Calculated properties

1. AlVTa2Nb2 [C2/m]: mBEEF formation enthalpy -0.05 eV atom⁻¹
2. Nb3Se4 [P63/m]: PET-OMat-S (machine-learned potential) formation enthalpy -0.87 eV atom⁻¹
3. FeCaBa2O6 [Fm-3m]: HSE06 (remark: doubtful: it includes the strain energy of another functional's geometry) formation enthalpy -2.06 eV atom⁻¹
4. In2MgAs2 [P63/mmc]: r²SCAN formation enthalpy -0.41 eV atom⁻¹
5. Zr12C6AsP2Se3 [P-62m]: HSE06 formation enthalpy -1.32 eV atom⁻¹
6. Y3PSbAs [C2/m]: LDA (remark: doubtful: it includes the strain energy of another functional's geometry) formation enthalpy -1.49 eV atom⁻¹
7. CoIn3 [P42/mnm]: r²SCAN formation enthalpy -0.02 eV atom⁻¹
8. ZnAgPSO3 [P1]: LDA (remark: doubtful: it includes the strain energy of another functional's geometry) formation enthalpy -1.48 eV atom⁻¹